DFT results

When Ti₂W₂AlC₃ (P6₃/mmc, hexagonal) is calculated with DFT (r2SCAN) (remark: the magnetic order is undecided), the net moment is 0.1 μB per atom.